bare RuAl(110) surface, ordered monolayer of the phosphonic acid C11H25O4P (R-PO(OH)2 → RPO3H* + ½ H2, R = 11-hydroxyundecyl), coverage 3.99 molecules nm⁻², 1 per surface cell | BEEF-vdW on rev-vdW-DF2 geometries (remark: not checked against measurements; r2SCAN+rVV10's magnetism here may be an artefact) | reaction energy per molecule (from the uncoated surface and the gas, negative if favourable): -2.18 eV | work function of the uncoated surface: 4.90 eV